DFT results

DFT-PBEsol run on Mg-Sc-Rh compound MgScRh4 [F-43m], neutral V_Sc center, 24-atom cell finished: average outward displacement of the defect's nearest neighbors = -0.040 angstrom, maximum displacement of a host atom from its unrelaxed position = 0.292 angstrom
DFT (r2SCAN) run on Sr-Ca-Ag compound SrCa5Ag6 [P2/m], neutral Sr_Ca center (site 3 of 3), 24-atom cell finished: average outward displacement of the defect's nearest neighbors = 0.100 angstrom, maximum displacement of a host atom from its unrelaxed position = 0.109 angstrom
DFT (r2SCAN) run on Sc4CNO2 [I4/mmm], neutral C vacancy, 40-atom cell finished: average outward displacement of the defect's nearest neighbors = 0.089 angstrom, maximum displacement of a host atom from its unrelaxed position = 0.119 angstrom
DFT (r2SCAN) run on Ru-Ni-Zn compound RuNi6Zn [P4/mmm], neutral Ru_Zn center, 32-atom cell finished: average outward displacement of the defect's nearest neighbors = -0.009 angstrom, maximum displacement of a host atom from its unrelaxed position = 0.030 angstrom
DFT (r2SCAN) run on GeSiO4 [I41md], neutral Si_Ge center, 48-atom cell finished: average outward displacement of the defect's nearest neighbors = -0.070 angstrom, maximum displacement of a host atom from its unrelaxed position = 0.077 angstrom
r²SCAN+D3(BJ) run on tin zinc oxide (Sn7ZnO8) [Amm2], neutral V_Sn center (site 1 of 5), 32-atom cell finished: average outward displacement of the defect's nearest neighbors = 0.254 angstrom, maximum displacement of a host atom from its unrelaxed position = 0.349 angstrom
DFT (r2SCAN) run on SnGeSi6 [Amm2], neutral Ge_Si center (next to 2 Ge and 2 Si), 64-atom cell finished: average outward displacement of the defect's nearest neighbors = 0.038 angstrom, maximum displacement of a host atom from its unrelaxed position = 0.038 angstrom
DFT (r2SCAN) run on LaZrNi2Ge2 [P-3m1], neutral Ni vacancy, 24-atom cell finished: average outward displacement of the defect's nearest neighbors = 0.012 angstrom, maximum displacement of a host atom from its unrelaxed position = 0.227 angstrom
DFT (r2SCAN) run on titanium niobium carbide (Ti5Nb3C4) [Cm], neutral V_Nb center (site 2 of 2), 24-atom cell finished: average outward displacement of the defect's nearest neighbors = 0.024 angstrom, maximum displacement of a host atom from its unrelaxed position = 0.089 angstrom
DFT (r2SCAN) run on La-Ag-Zn-In compound La2Ag3Zn4In [P-4m2], neutral La_Ag center (4-fold site), 30-atom cell finished: average outward displacement of the defect's nearest neighbors = 0.280 angstrom, maximum displacement of a host atom from its unrelaxed position = 0.280 angstrom
DFT (r2SCAN) run on Ga2Al5As4Sb3 [R3m], neutral V_Sb center (site 3 of 3), 42-atom cell finished: average outward displacement of the defect's nearest neighbors = -0.272 angstrom, maximum displacement of a host atom from its unrelaxed position = 0.521 angstrom
DFT (r2SCAN) run on Pb4SeTe3 [Cmmm], neutral Pb-on-Te antisite (site 2 of 2), 32-atom cell finished: average outward displacement of the defect's nearest neighbors = -0.019 angstrom, maximum displacement of a host atom from its unrelaxed position = 0.193 angstrom
DFT (r2SCAN) run on Ba8Sb4OH2 [I4/mmm], neutral V_H center, 30-atom cell finished: average outward displacement of the defect's nearest neighbors = 0.026 angstrom, maximum displacement of a host atom from its unrelaxed position = 0.417 angstrom
DFT (r2SCAN) run on Ta-Nb-Fe-Ga compound Ta2NbFe8Ga [P3m1], neutral V_Fe center (site 3 of 4), 36-atom cell (remark: doubtful: the cells may be in different spin or electronic states, so their differences needn't come from the stated change) finished: average outward displacement of the defect's nearest neighbors = -0.135 angstrom, maximum displacement of a host atom from its unrelaxed position = 0.231 angstrom
DFT (r2SCAN) run on Ti-Fe-In compound TiFe4In [F-43m], neutral V_Ti center, 24-atom cell (remark: doubtful) finished: average outward displacement of the defect's nearest neighbors = -0.004 angstrom, maximum displacement of a host atom from its unrelaxed position = 0.089 angstrom
DFT (r2SCAN) run on V-Ru compound V2Ru [P-3m1], neutral Vac_V center (next to 8 V), 36-atom cell finished: average outward displacement of the defect's nearest neighbors = -0.042 angstrom, maximum displacement of a host atom from its unrelaxed position = 0.049 angstrom
DFT (r2SCAN) run on tin silicide (SnSi11) [C222], neutral V_Si center (site 4 of 5), 24-atom cell finished: average outward displacement of the defect's nearest neighbors = -0.164 angstrom, maximum displacement of a host atom from its unrelaxed position = 0.445 angstrom
DFT-PBEsol run on Nb8AsP7 [P1], neutral P_Nb center (site 5 of 5), 32-atom cell finished: average outward displacement of the defect's nearest neighbors = 0.002 angstrom, maximum displacement of a host atom from its unrelaxed position = 0.103 angstrom
DFT (r2SCAN) run on magnesium mercury zinc telluride (MgHg2Zn3Te6) [P3m1], neutral V_Te center (site 5 of 6), 48-atom cell finished: average outward displacement of the defect's nearest neighbors = -0.402 angstrom, maximum displacement of a host atom from its unrelaxed position = 0.754 angstrom
r²SCAN+D3(BJ) run on TaW3S5Se3 [Cm], neutral S-on-Se antisite (site 1 of 3), 24-atom cell finished: average outward displacement of the defect's nearest neighbors = -0.022 angstrom, maximum displacement of a host atom from its unrelaxed position = 0.029 angstrom
hybrid DFT (HSE06) run on lithium aluminum selenide (LiAlSe2) [I-42d], neutral V_Al center, 32-atom cell finished: average outward displacement of the defect's nearest neighbors = -0.205 angstrom, maximum displacement of a host atom from its unrelaxed position = 2.147 angstrom
DFT-PBEsol run on MnPd12Sb3 [P4/mmm], neutral Sb vacancy (site 2 of 2), 32-atom cell finished: average outward displacement of the defect's nearest neighbors = -0.034 angstrom, maximum displacement of a host atom from its unrelaxed position = 0.135 angstrom
DFT (r2SCAN) run on sodium hexafluoroaluminate (Na3AlF6) [P21/c], neutral V_F center (site 3 of 3), 40-atom cell finished: average outward displacement of the defect's nearest neighbors = 0.003 angstrom, maximum displacement of a host atom from its unrelaxed position = 0.041 angstrom
DFT (r2SCAN) run on In2AlPAs2 [P-3m1], neutral V_As center, 24-atom cell finished: average outward displacement of the defect's nearest neighbors = 0.146 angstrom, maximum displacement of a host atom from its unrelaxed position = 0.231 angstrom